Relaxed structures from a DFT study of Al on Y's site next to N on O's site in Y2O3 (Ia-3); on the Y site with 6 O at a mean 2.28 Å

They can include metastable forms, forms that only their symmetry keeps from distorting, and reference structures, such as a clean host or a free molecule. Many lattices were held, and may come from another functional. Learned potentials proposed many of the starting structures, and made any amorphous part.

A supercell with the defect (1 Al, 1 N, 95 O and 63 Y atoms, net moment 1 μB), relaxed in HSE06:
160
Lattice="0 -10.6089 -10.6089 -10.6089 10.6089 0 10.6089 0 -10.6089" pbc="T T T"
O 6.799 -6.688 -20.173
O 9.598 -9.133 -19.856
O 1.39 -1.023 -19.717
Y 7.615 -5.305 -18.565
Y -2.295 0.001 -18.579
Y 5.313 -2.649 -18.216
Y 0.006 2.645 -18.223
O 9.232 -6.351 -17.398
O 3.93 -4.256 -17.4
O 1.382 1.044 -17.392
O 6.353 -6.793 -17.291
O 1.045 -3.803 -17.289
O -1.056 -1.487 -17.299
O 6.802 -3.923 -16.955
O 3.823 -1.382 -16.952
O -1.496 1.38 -16.962
Y 7.946 -7.618 -15.911
Y -0.001 -5.305 -15.908
Y 5.308 -5.305 -15.911
Y 2.653 -3 -15.912
Y -2.662 -2.293 -15.911
Y -0.005 0.002 -15.912
Y 2.651 2.303 -15.907
O 3.817 -6.693 -14.861
O -1.49 -3.906 -14.872
O 9.12 -3.931 -14.861
O 1.484 -1.38 -14.87
O -3.878 1.373 -14.863
O 4.261 -3.817 -14.53
O -4.279 -1.491 -14.522
O 6.367 -1.487 -14.527
O 1.041 1.488 -14.528
O -1.048 3.808 -14.532
O 6.675 -6.364 -14.417
O 1.38 -4.261 -14.413
O -1.395 -1.032 -14.421
O 3.927 1.043 -14.419
O 3.777 -9.61 -14.269
Y 5.274 -7.96 -13.593
Y -0.006 -2.648 -13.611
Y -2.309 -5.296 -13.257
Y 3 -5.303 -13.261
Y -3.021 0.005 -13.255
Y 2.302 0 -13.259
Y 7.623 0.001 -13.258
Y -2.312 5.295 -13.262
Al -7.98 0.037 -13.18
Y 0.034 -7.979 -12.983
Y -5.343 -2.632 -12.915
Y 5.307 -2.65 -12.913
Y -0.003 2.651 -12.907
O -6.795 -0.921 -12.15
O 1.393 -6.4 -12.103
O 6.678 -4.259 -12.096
O -3.941 -4.234 -12.104
O 3.926 -1.042 -12.097
O -1.39 1.041 -12.096
O 1.381 4.266 -12.102
O 1.739 -9.427 -11.98
O 4.267 -6.785 -11.982
O -1.044 -3.812 -11.986
O 1.043 -1.487 -11.991
O -4.267 1.501 -11.982
O 6.369 1.489 -11.989
O 4.26 3.824 -11.986
O -1.07 6.773 -12
O -1.484 -6.682 -11.655
O 3.811 -3.923 -11.655
O -3.864 -1.372 -11.65
O 6.8 -1.377 -11.652
O 1.489 1.383 -11.649
O -1.488 3.919 -11.647
Y 2.679 -7.651 -10.654
Y -5.298 -5.3 -10.606
Y 0.003 -5.322 -10.617
Y 5.303 -5.297 -10.603
Y -2.658 -2.995 -10.61
Y -7.983 -2.299 -10.613
Y 2.651 -2.303 -10.609
Y -5.326 0.024 -10.602
Y -0.001 -0.001 -10.605
Y 5.312 0.003 -10.608
Y -2.653 2.305 -10.6
Y 7.987 2.304 -10.614
Y 2.654 3.004 -10.603
Y 0.001 5.307 -10.606
Y -2.65 7.61 -10.61
O 1.493 -3.933 -9.561
O -1.492 -1.381 -9.563
O 3.822 1.385 -9.558
O -3.816 3.929 -9.558
O 1.492 6.685 -9.554
O -1.47 9.237 -9.589
O -6.81 1.382 -9.55
O 1.062 -6.834 -9.256
O -4.254 -3.816 -9.226
O -6.339 -1.482 -9.239
O 4.265 -1.49 -9.23
O -1.045 1.491 -9.223
O 1.043 3.814 -9.232
O -4.259 6.801 -9.223
O -1.375 -4.264 -9.122
O 1.383 -1.049 -9.127
O -3.933 1.047 -9.116
O 6.696 1.046 -9.121
O -6.694 4.246 -9.139
O 3.931 4.26 -9.116
O -1.379 6.356 -9.12
Y 0.006 -2.65 -8.296
Y 5.311 2.647 -8.295
Y -5.305 2.657 -8.297
Y 0.004 7.966 -8.31
Y 2.308 -5.311 -7.96
Y 2.999 0.003 -7.959
Y -2.996 5.309 -7.952
Y 2.31 5.311 -7.956
Y -7.605 -0.003 -7.943
Y -2.295 -0.001 -7.944
Y 0.005 2.65 -7.6
Y -5.308 7.957 -7.606
O -3.915 -1.045 -6.788
O 1.384 1.023 -6.815
O -1.377 4.262 -6.79
O -6.684 6.347 -6.786
O -3.95 9.582 -6.775
O 1.056 -3.799 -6.665
O -1.021 -1.478 -6.669
O -6.344 1.492 -6.676
O -4.255 3.816 -6.683
O 4.264 1.478 -6.649
O -9.118 3.926 -6.353
O 1.499 3.941 -6.37
O 3.783 -1.385 -6.349
O -1.496 1.381 -6.343
O -3.816 6.69 -6.348
Y -0.001 -5.296 -5.301
Y -2.629 -2.303 -5.301
Y -5.293 0.001 -5.298
Y 2.61 2.319 -5.291
Y -2.645 3.007 -5.294
Y -5.3 5.296 -5.302
Y -7.924 7.612 -5.263
Y -5.358 10.582 -5.275
Y 0.012 0.07 -5.243
O -3.806 1.38 -4.251
O -6.802 3.924 -4.253
O 0.862 1.749 -4.146
N 1.821 -1.131 -3.904
O -1.083 3.864 -3.907
O -6.33 6.773 -3.919
O -1.351 -1.053 -3.803
O -3.936 4.259 -3.808
O -9.225 6.396 -3.807
Y -5.302 2.652 -2.994
Y 0 -2.649 -2.938
Y -7.606 5.307 -2.645
O -1.336 1.047 -1.502
O -9.658 8.955 -1.261
O -6.793 6.711 -1.046
Y -10.562 10.563 -0.069
